RbAl2Ge2 (space group P-3m1) by DFT-r2SCAN -> density 3.63 g/cm³, energy above competing phases 30 meV/atom, cohesive energy 3.28 eV/atom, states at Fermi level 0.34 per eV per atom
SmBi intermetallic (space group Fm3̄m) by r2SCAN+rVV10 -> density 9.16 g/cm³, energy above competing phases -248 meV/atom, states at Fermi level 0.12 per eV per atom